Crystal; Space group; Method; Theoretical smallest direct gap [eV]
Mg₄STe₃; R3m; HSE06 hybrid DFT; 2.660